DFT results

tin sulfide (SnS2) (I41/amd) | AM05+U+SOC | calculated largest gap near E_F: 1.135 eV | calculated E_LUMO − E_HOMO: 1.135 eV [observed: SnS2 (hexagonal, P-3m1): band gap 2.3 eV]